Simulation summary

MnPd2Au2 (space group C2/m) | DFT-r2SCAN | states at the Fermi level per eV per atom of its element (Mn 3d): 0.20 | states at the Fermi level per eV per atom of its element (Pd 4d): 0.25 | states at the Fermi level per eV per atom of its element (Au 5d): 0.082
NdZnSn (space group P6_3/mmc) | DFT-r2SCAN | mean Bader basin volume (Nd): 22.0 Å³ | mean Bader basin volume (Zn): 19.4 Å³ | mean Bader basin volume (Sn): 33.0 Å³
SrCr2SnO6 (space group R3) | r2SCAN+U shifted to the HSE06 gap | refractive index at long wavelengths: 2.10 | electronic permittivity: 4.42 | refractive index at 589 nm: 2.16 | birefringence at long wavelengths: 0.038 | birefringence at 589 nm: 0.039 | Abbe number: 26
K2PdBrF3 (space group Amm2) | DFT-r2SCAN | nearest neighbours (Pd–F): 1.98 Å | nearest neighbours (Pd–Br): 2.39 Å | nearest neighbours (K–F): 2.68 Å